Simulation summary

Calculations on B-site Mo (Mo_B) in zinc-blende BN (defect charge +1, spin moment 2 μB, concentration 1·10²⁰ cm⁻³, neglecting scattering by free electrons and holes) with HSE06 (partly with r2SCAN force constants) + T-matrix and Boltzmann transport (remark: the same calculation in r2SCAN missed its lab check on dopants that give free carriers; the defect's scattering is probably a little low; leaves out scattering by the defect's spin or reorientation; from a small supercell, whose images affect the defect strongly) yield a κL (300 K, boundary MFP 20 nm) of 57.9 W/(m K), a κL (300 K, boundary MFP 100 nm) of 143 W/(m K) and a κL (300 K, boundary MFP 1000 nm) of 243 W/(m K).
Calculations on randomly placed Si atoms on Ta sites in Ta (Im-3m) (6.0 per 100 lattice sites) with DFT (PBEsol) yield a typical Si–Si nearest-neighbor distance of 3.76 Å, a typical dNN(Si→Ta) of 2.73 Å and a typical Ta–Ta nearest-neighbor distance of 2.80 Å.
With r2SCAN ΔSCF on r2SCAN+rVV10 geometries, we obtain for a surface Rh atom (bonded to 9 Rh, and to N of the adsorbate; 0.2 Å above the adsorbate-free surface's top heavy atom; one of 2 alike) beside intact adsorbed SiMe2(NMe2)2 on bare Rh(111) slab (surface coverage 1.01 nm⁻²) (remark: its lab check passed, but had no case like this) a Rh 3d5/2 core-electron binding energy (CEBE) from EF on a scale anchored to one measured line of 307.06 eV, a XPS chemical shift of Rh 3d5/2 from the substrate component of -0.16 eV, a Rh 3d5/2 initial-state shift vs. the substrate line of -0.29 eV and a Rh 3d5/2 final-state shift vs. the substrate line of 0.13 eV.
Calculations on one HF molecule in hydrogenated amorphous silicon nitride (SiN:H) with 20% H (modelled as Si44N62H26) with transition-state theory on PBE0-D3(BJ) on r2SCAN+rVV10 geometries (remark: not checked against measurements; the glass is a bond-switching model; may hold only below about 10^-1 Pa; for the intact gas, which may also react with the glass; may be too low, as a cell with no path isn't counted; uncertain by an order of magnitude or more; a real film may be far more permeable; in some cells one of the path's saddles is unconfirmed, so the barrier may be too low) yield a common logarithm of the infinite-dilution permeability in mol m⁻¹ s⁻¹ Pa⁻¹ at T = 25 °C (median of 3 supercells) of -20.3.
Calculations on the etch step (*Si)2(*SiBr)SiBr → (*Si)2SiBr2 + *Si (Br moving from its neighbour; once the site has reacted with 1 Br2) on bare Si(100) with tilted surface dimers in a p(2×2) arrangement (A = 1.18 nm² per surface cell) with RPBE//r2SCAN+rVV10 (remark: not checked against measurements; other bonds change too) yield a reaction energy (to the product, at the best site found) of 2.44 eV.
Calculations on single Ni atom on freestanding 1T-PtSe₂ monolayer with two Se vacancies at nearest sites on opposite faces with rev-vdW-DF2 on r2SCAN+rVV10 geometries (remark: the same calculation in r2SCAN+rVV10 missed its lab check) yield a binding energy at the global-minimum site with respect to the free atom, positive if bound of 4.66 eV and an energy at the top of the pass-through barrier, relative to the atom far from the sheet of -3.62 eV.
Calculations on an adlayer of CHC on Ru(10-15) (1.35 nm² cell) with r2SCAN+rVV10//rev-vdW-DF2 (remark: the surface itself rearranges) yield a mean formation energy per adsorbate at 11.1 per nm², against CH₄(g) and H₂(g) of 2.77 eV.
Calculations on a N–H defect pair (N_O–Hᵢ) in bixbyite In₂O₃ (Ia3̄, No. 206) (defect charge 0, C1 point symmetry) with r2SCAN meta-GGA yield a H···A distance (A = nearest acceptor faced by the defect H, here O) of 2.006 Å, a N-H bond distance at the defect site of 1.026 Å and a total spin magnetic moment of 0 μB.
Calculations on MoCl5 adsorbed on a full inhibitor layer of methanethiol (bound by MeSH → CH3S* + ½ H2; 7.8 per nm²) on Mo(110) (clean surface) (slab cell with a surface area of 1.54 nm²) with r2SCAN+rVV10 (remark: not checked against measurements; the adsorbed precursor is ionized, so this holds only at about one per cell) yield an energy change on adsorption of the intact molecule (negative if bound) of -2.62 eV.
Calculations on an O atom (bonded to 1 In and 3 Zn; 3.92 Å from the defect) at interstitial H (charge -1; as H on metal; nearest metals Zn at 1.6 Å, In at 2.1 Å, Zn at 2.1 Å, Ga at 3.0 Å and In at 3.2 Å) in low-density a-InGaZnO₄ model with ρ = 4.75 g·cm⁻³ with HSE06 on r2SCAN geometries (remark: such values missed their lab check; a learned potential made the glass; usually not the lowest form at this charge) yield a nuclear quadrupole coupling constant C_Q of ¹⁷O of 2.40 MHz.
With transition-state theory on optB88-vdW//r2SCAN+rVV10, we obtain for the reaction O-H* + Hf(NMe2)4 → O-Hf(NMe2)3* + HNMe2 (Hf(NMe2)4 = tetrakis(dimethylamido)hafnium) at a full inhibitor layer of trimethoxy(propyl)silane (bound by Si(nPr)(OMe)3 + H* → SiC5H13O2* + CH4O; 2.3 per nm²) on hydroxylated monoclinic ZrO2(-111), with 4.5 bridging OH per nm² (1.33 nm² cell, gas at 10 Pa) (remark: not checked against measurements; from a constrained structure, not a true saddle; the final products' energy is unknown; with estimated vibrations) a base-10 logarithm of the per-site net rate in s⁻¹ at 150 °C, assuming no competing reactions of -45.7, a base-10 logarithm of the per-site net rate in s⁻¹ at 250 °C, assuming no competing reactions of -38.6 and a base-10 logarithm of the per-site net rate in s⁻¹ at 350 °C, assuming no competing reactions of -33.7.
Calculations on gaseous HfCp2(OMe) (name: bis(cyclopentadienyl)(methoxo)hafnium) with PBE0-D3(BJ)//ωB97X-D3(BJ) (remark: not checked against measurements; more diffuse functions might bind the anion more; the ion is at best metastable) yield an EA_ad of -0.02 eV and a VDE (anion) of 0.05 eV.